{"formula": "MgRh6Ti5", "sg": "Immm", "xc": "r2SCAN", "unscreened plasma energy of the conduction electrons [eV]": 3.54, "smallest principal Drude plasma energy ħω_p [eV]": 2.93, "first (lowest) plasmon energy [eV]": 10.62, "solar absorptivity of the opaque material [%]": 45, "luminous transmittance of a 10 nm thick film [%]": 27, "hyperbolic window width [eV]": 0.00}
{"formula": "Pb3Yb5", "sg": "P63/mcm", "xc": "r2SCAN", "unscreened plasma energy of the conduction electrons [eV]": 1.22, "smallest principal Drude plasma energy ħω_p [eV]": 1.02, "first (lowest) plasmon energy [eV]": 11.56, "solar absorptivity of the opaque material [%]": 53, "luminous transmittance of a 10 nm thick film [%]": 27, "hyperbolic window width [eV]": 0.00}
{"formula": "La2Ir3AgSb4", "sg": "P-4m2", "xc": "r2SCAN", "unscreened plasma energy of the conduction electrons [eV]": 3.74, "smallest principal Drude plasma energy ħω_p [eV]": 2.46, "first (lowest) plasmon energy [eV]": 15.24, "solar absorptivity of the opaque material [%]": 50, "luminous transmittance of a 10 nm thick film [%]": 35, "hyperbolic window width [eV]": 0.00}
{"formula": "Ir2Sc2Zr", "sg": "P-3m1", "xc": "r2SCAN", "unscreened plasma energy of the conduction electrons [eV]": 4.36, "first (lowest) plasmon energy [eV]": 12.79, "solar absorptivity of the opaque material [%]": 50, "luminous transmittance of a 10 nm thick film [%]": 19, "hyperbolic window width [eV]": 0.00, "average interband ε₂ between 800 and 2500 nm": 14}